First-principles data

Formula & Symmetry & System & Theory & Remark & Result \\
\hline
ordered Mg0.5Cd0.25Hg0.25Se & Cm & - & GGA-PBEsol & - & hole mass (harmonic mean over directions) 0.196 m_e; energy of mixing from Cd3HgSe4 and Mg3HgSe4 in the R3m structure 1.272 meV/atom \\
ordered Rb0.5Li0.5Br & Immm & - & r²SCAN & doubtful & hole mass (harmonic mean over directions) 1.221 m_e \\
Al2Ga3NP4 & C2 & - & r²SCAN & - & hole mass (harmonic mean over directions) 0.344 m_e; energy of mixing from Al5NP4 and Ga5NP4 in the I-4 structure -16.00 meV/atom \\
Ca2PbBr6 & C2/m & ultrathin sheet, thickness of 2 layers & r²SCAN+D3(BJ) & - & hole mass (harmonic mean over directions) 2.113 m_e \\
CaZnSi2N4 & I-4 & - & GGA-PBEsol & doubtful & hole mass (harmonic mean over directions) 3.065 m_e \\
SrTl2O2 & R-3m & - & rVV10 & doubtful & hole mass (harmonic mean over directions) 0.484 m_e \\
MgAg2SiTe3S & Cm & - & GGA-PBEsol & doubtful & hole mass (harmonic mean over directions) 0.518 m_e \\
Ca7MgC16 & Fmmm & - & GGA-PBEsol & doubtful & hole mass (harmonic mean over directions) 1.315 m_e \\
TeP2O6F2 & P-3 & - & rev-vdW-DF2 & - & hole mass (harmonic mean over directions) 3.199 m_e \\
ordered Mg0.25Hg0.25Zn0.5Te & I-4 & - & r²SCAN & - & hole mass (harmonic mean over directions) 0.234 m_e; shear modulus (Hill average) 18.40 GPa; Young's modulus (Hill average) 48.42 GPa; elastic constant C11 59.96 GPa; elastic constant C12 36.44 GPa; elastic constant C13 36.03 GPa \\
ordered Sn0.5Si0.5O2 & F-43m & - & r²SCAN & doubtful & hole mass (harmonic mean over directions) 2.579 m_e \\
InAl3As4 & P1 & - & r²SCAN & - & hole mass (harmonic mean over directions) 0.242 m_e \\
K2LaBiSe4 & P2/m & - & r²SCAN & doubtful & hole mass (harmonic mean over directions) 0.914 m_e \\
ordered Mg0.5Zn0.5SiO3 & C2/c & - & r²SCAN & doubtful & hole mass (harmonic mean over directions) 4.721 m_e \\
HfZrS3Se & C2/m & sheet, 1 layer & rVV10 & - & hole mass (harmonic mean over directions) 0.232 m_e \\
CdCl2 & Fdd2 & - & HSE & doubtful: it relaxed to a cell whose proportions differ from the given one's by over 8% & hole mass (harmonic mean over directions) 1.705 m_e \\
ordered Cd0.5Zn0.5S & Cm & - & GGA-PBEsol & - & hole mass (harmonic mean over directions) 0.417 m_e \\
Ba4Si3GeN8 & P-4 & - & PBEsol+D3(BJ) & - & hole mass (harmonic mean over directions) 0.843 m_e \\
Cs2SO3 & P-3m1 & - & HSE & - & hole mass (harmonic mean over directions) 2.317 m_e \\
MgSnBr6 & R-3 & - & r²SCAN & - & hole mass (harmonic mean over directions) 0.702 m_e \\
Na2LaYTeS3 & Pm & - & r²SCAN & doubtful & hole mass (harmonic mean over directions) 0.706 m_e \\
CsRbAuP & Ama2 & - & WC+SOC & - & hole mass (harmonic mean over directions) 1.341 m_e \\
CsRb2Ag3AsP & R3m & - & rSCAN & doubtful & hole mass (harmonic mean over directions) 0.894 m_e \\
BaTiNiAs2 & I-4m2 & - & HSE & doubtful & hole mass (harmonic mean over directions) 0.408 m_e \\